First-principles data

Fe2Ni2Ir [C2/m]
functional: r²SCAN
E_f: -0.10 eV atom⁻¹

GeSeS [I41/acd]
functional: r2SCAN+rVV10
E_f: -0.34 eV atom⁻¹

α-bismuth sesquioxide [P2_1/c, monoclinic]
functional: r2SCAN+rVV10
E_f: -1.35 eV atom⁻¹
observed: formation enthalpy = -577 kJ/mol (298 K)

NiScRhO5 [P21/c]
functional: HSE06
E_f: -1.73 eV atom⁻¹

GeIr2O5 [Cmcm]
functional: r²SCAN
E_f: -0.99 eV atom⁻¹

CsCoFeO4 [Cm, monoclinic]
functional: HSE06
E_f: -1.43 eV atom⁻¹

CoNb8N9 [P-6m2, hexagonal]
functional: r²SCAN
E_f: -1.19 eV atom⁻¹

CuNi2O4 [P-1, triclinic]
functional: r2SCAN+U+rVV10
E_f: -0.84 eV atom⁻¹

Ta12CrGa5C6 [P-62m, hexagonal]
functional: PBEsol
E_f: -0.52 eV atom⁻¹

Sr2Cu2IrO5 [Pnnm, orthorhombic]
functional: r²SCAN
E_f: -1.65 eV atom⁻¹

In2WN2 [P6_3/mmc, hexagonal]
functional: r2SCAN+rVV10
E_f: -0.33 eV atom⁻¹

IrS2 [Fd-3m]
functional: r2SCAN+rVV10
E_f: -0.29 eV atom⁻¹
observed: IrS2 (Pnma): formation enthalpy = -138 kJ/mol

InTiO [Cmc2_1, orthorhombic]
functional: r²SCAN
E_f: -1.83 eV atom⁻¹

Mg3Mn2N4 [Cm, monoclinic]
functional: r²SCAN
E_f: -0.75 eV atom⁻¹

CuPtSe2 [P3m1, trigonal]
functional: r2SCAN+rVV10
E_f: -0.11 eV atom⁻¹

Cu7MgRh6O14 [P-1]
functional: r²SCAN
E_f: -0.87 eV atom⁻¹